Simulation summary

Q: What does r²SCAN+rVV10 give for a (010)-oriented surface of orthorhombic K$_2$PdBi$_2$ intermetallic (Cmcm, #63)?
A: The surface energy per unit area is 0.3 J/m².

Q: What does r2SCAN meta-GGA give for a (0001)-oriented surface of rhombohedral copper indium aluminum sulfide (CuInAl$_4$S$_8$) (R3m, #160) (remark: may be polar)?
A: The surface energy per unit area is 0.6 J/m².

Q: What does r2SCAN meta-GGA give for a (10$\bar{1}$2)-oriented surface of hexagonal YPd$_2$In intermetallic (P6$_3$/mmc, #194)?
A: The surface energy per unit area is 1.2 J/m².

Q: What does r2SCAN meta-GGA give for the (201) surface of HfCoGe (Pnma)?
A: The surface energy per unit area is 2.2 J/m².

Q: What does r2SCAN meta-GGA give for a (11$\bar{2}$2)-oriented surface of hexagonal Nb$_5$Si$_3$B (P6$_3$/mcm, #193)?
A: The surface energy per unit area is 2.5 J/m².

Q: What does r2SCAN meta-GGA give for a (110)-oriented surface of orthorhombic La$_4$Rh$_3$Au intermetallic (Pmm2, #25) (remark: perhaps lowered by a distortion)?
A: The surface energy per unit area is 0.8 J/m².

Task: estimate the r2SCAN meta-GGA result for a (210)-oriented surface of TiNiSi-type MnCoSi.
Answer: surface energy per unit area 2.1 J/m²

Task: estimate the r²SCAN+rVV10 result for a (110)-oriented surface of orthorhombic magnesium cadmium selenide (Mg$_2$CdSe$_3$) (Cmc2$_1$, #36).
Answer: surface energy per unit area 0.5 J/m²

Q: What does r²SCAN+rVV10 give for the (0001) surface of LuYO2(O2) (P3m1) (remark: may be polar)?
A: The surface energy per unit area is 1.4 J/m².

Task: estimate the r2SCAN meta-GGA result for the (210) surface of ScNiCu (Pnma) (no spin).
Answer: surface energy per unit area 1.5 J/m²

Q: What does r2SCAN meta-GGA give for a (001)-oriented surface of monoclinic potassium niobium oxide (KNb$_3$O$_8$) (P2$_1$/c, #14)?
A: The surface energy per unit area is 0.4 J/m².

Task: estimate the r2SCAN meta-GGA result for a (201)-oriented surface of monoclinic Cs$_2$Na$_2$B$_{10}$O$_{17}$ (C2/c, #15).
Answer: surface energy per unit area 0.4 J/m²

Task: estimate the r2SCAN meta-GGA result for a (212)-oriented surface of orthorhombic AgCdSeF (Pmma, #51) (remark: perhaps lowered by a distortion).
Answer: surface energy per unit area 0.1 J/m²

Task: estimate the r²SCAN+rVV10 result for a (001)-oriented surface of monoclinic Sn$_3$Se$_3$S (P2$_1$/m, #11).
Answer: surface energy per unit area 0.3 J/m²

Q: What does r2SCAN meta-GGA give for a (101)-oriented surface of orthorhombic tantalum tungsten boride (TaWB) (Cmcm, #63)?
A: The surface energy per unit area is 3.4 J/m².

Task: estimate the r2SCAN meta-GGA result for a (107)-oriented surface of tetragonal Ba$_3$Ca$_4$ intermetallic (I4/mmm, #139).
Answer: surface energy per unit area 0.4 J/m²